A neutral Mg antisite on the Al site (site 1 of 4) in Mg3LaAl8 [P3, #143] (relative to the pure elements, supercell of 36 atoms) was studied in PET-OMAD-S (machine-learned potential), where its defect formation enthalpy ΔH_f equals 0.25 eV.

ScPd6Pb2 [P-62m, #189] was studied in HISS, where its volume per atom equals 17.5 A^3/atom.

Within DFT-r2SCAN, a neutral native vanadium interstitial in Ca2VN3 [Cmc2_1, #36] (36 atoms per supercell) is found to have a net magnetic moment of the simulation cell (spin only) of 1 μB and a max. atomic spin moment m_s of 0.424 μB.

MgAgLa4HgSn [Pmmm, #47] was studied in OFR2 (remark: doubtful: the cell and its end members may not have kept one structure), where its ΔH_mix relative to Mg2La4HgSn (Pmmm) and Ag2La4HgSn (Pmmm) equals 17.88 meV/atom.

Within optB88-vdW, BaMnCoP2 [I-4m2, #119] is found to have a density of states N(E) averaged over approximately E_F ± 0.2 eV of 0.553 states/eV per atom.

Within DFT-HSE06, a neutral He interstitial in LuNi4Cd [F-43m, #216] (relative to the pure elements, supercell of 24 atoms) (remark: doubtful: it includes the strain energy of another functional's geometry) is found to have a defect formation enthalpy ΔH_f of 3.74 eV.

Ca3Pd2In3Ge [P-62m, #189] was studied in vdW-DF-cx (remark: doubtful: it includes the strain energy of another functional's geometry), where its heat of formation equals -0.63 eV per atom.

Mg2Ir2Al [Immm] was studied in optPBE-vdW, where its density of states N(E) averaged over approximately E_F ± 0.2 eV equals 0.378 states/eV per atom.